First-principles data

compound, system, method, remark, "zero-point vibrational energy (ZPVE) correction to the forward barrier height, with H [eV]", "ZPE correction to Ea,fwd with D in place of H [eV]", "ΔE_ZPE,rev (H) [eV]", "zero-point vibrational energy correction to the reverse activation barrier, deuterium isotope [eV]", reaction-energy shift from zero-point motion for ¹H [eV], "ZPE(final state) − ZPE(initial state), D isotope [eV]"
SiO2 on (110)-oriented Si, "Si dangling bond (backed by three Si, a centre of the Pb family) near the interface, 0.9 Å into the Si from interface 1, total charge 0, reaction: Si• + NH3 → Si-NH2 + H", r2SCAN, "one path at one site in one model; the released atom ends up bonded, not free; an end point may not be fully relaxed; more than one step, with one saddle converged; the path dips below its start; only H's modes are counted; not checked against measurements", -0.246, -0.174, -0.113, -0.080, -0.133, -0.094